* pristine (111) facet of Ag, ordered monolayer of the amine C12H27N (R-NH2 → RNH2*, R = dodecyl), Γ = 4.63 molecules nm⁻², 1/cell: optB88-vdW on rev-vdW-DF2 geometries (remark: this kind of calculation missed its lab check; such changes were mostly too negative; noisy by about 0.05 eV) change in work function after coating (Δφ) -2.49 eV
* five-coordinate site of α-AlF3(01-12), ligand transfer F* + SiCl4 → Cl* + SiFCl3, which hands Cl to a top Al atom (originally bonded to 5 F), 1.92 nm² supercell: HSE06-D3(BJ)//r2SCAN+rVV10 (remark: not checked against measurements) relative energy of the most stable bound configuration found, referenced to the separated reactants -1.26 eV
* COOH adsorbed on ethylbenzene-precovered Mo(321) (1.2 PhEt/nm²), 1.67 nm² cell, PhEt: ethylbenzene: rev-vdW-DF2 (remark: this method missed its lab check on clean surfaces; the clean surface's cell may differ in width) E_ads − E_ads(clean surface), positive if weaker -0.06 eV
* (001)-oriented polar orthorhombic HfO2 (space group Pca2_1) between short-circuited titanium-terminated TiN(111) electrodes, 8 cation planes thick, rock-salt TiN strained to fit the film, abrupt single-domain model, polarization counted from cubic fluorite, with 1 O removed for each outermost cation at its top interface, at the top electrode: PBEsol on r2SCAN+rVV10 geometries (remark: the same calculation in r2SCAN+rVV10 missed its lab check; electrons in the film probably pin an interface's barrier; includes any change in the interface's bonding) ΔΦB for electrons (P away from electrode − P toward electrode) 0.80 eV
* vacancy-compensated Eu-doped Pca2₁ Hf0.5Zr0.5O2, Eu on 12.5% of cation sites and vacancies on 3.12% of O sites, no applied stress, one quasirandom Hf14Zr14Eu4O62 supercell, lowest-energy route found for polarity inversion of 32 f.u., path unconstrained: r2SCAN+rVV10 (remark: 4f levels left out) cell volume per cation at the saddle point 34.67 Å³, calculated Eg (at the transition state) 4.21 eV
* amorphous Ga2O3, Ga atom (bonded to 4 O at 1.84 to 1.89 Å), defect-free, quenched sample 8: HSE06 on r2SCAN geometries (remark: such values missed their lab check; a learned potential made the glass) C_Q(⁷¹Ga) 10.0 MHz
* amorphous oxide of In and Ga in the atomic ratio 1:2, O atom (bonded to 2 In and 1 Ga; to 2 In and 2 Ga without the defect; 3.98 Å from the defect) at interstitial H (charge -1; as a hydroxyl; nearest metals Ga at 2.4 Å, Ga at 2.5 Å, Ga at 2.6 Å, Ga at 2.6 Å and In at 2.8 Å): r2SCAN (remark: such values missed their lab check; a learned potential made the glass; metals trap two of the electrons, and in HSE06 such forms are almost never as stable as charge +1; includes a lasting rearrangement of the glass; the sign means little, as η is near 1) nuclear quadrupole coupling constant C_Q of ¹⁷O -3.71 MHz, electric-field-gradient (EFG) asymmetry η 0.99
* boron arsenide (BAs) [F-43m], shear plane (111), shear direction [11-2], constant isotropic confining pressure 8 GPa, all other stresses relaxed, stress and strain zeroed after pressurization: r2SCAN volume strain εV under 21% applied shear strain -0.4 %, volume strain εV under 24.5% applied shear strain -0.7 %, volume strain εV under 28% applied shear strain -1.1 %, volume strain εV under 31.5% applied shear strain -1.4 %, volume strain εV under 35% applied shear strain -1.9 %, volume strain εV under 38.5% applied shear strain -2.2 %